Computed values

Hf0.5Zr0.5O2, tetragonal, S.G. P42/nmc, 6.25% of cation sites occupied by Si, epitaxially strained to the (111) plane of the polar phase at -3% biaxial strain, in its own lowest-energy orientation, single Hf15Zr15Si2O64 SQS by r2SCAN+rVV10 (remark: this method missed its lab check; the monoclinic phase is strongly distorted; the tetragonal cell is distorted, and is tetragonal only on average) -> energy relative to the monoclinic film -45.6 meV per formula unit
tetragonal (P42/nmc) ZrO2 with Al on 6.25% of the cation sites and compensating vacancies on 1.56% of the O sites, clamped to the polar phase's (111) plane at +3% biaxial strain, in its own lowest orientation, one quasi-random Zr30Al2O63 cell by DFT-LDA (remark: the same calculation in r2SCAN+rVV10 missed its lab check; the tetragonal cell is distorted, and is tetragonal only on average) -> energy relative to the monoclinic film 5.8 meV per formula unit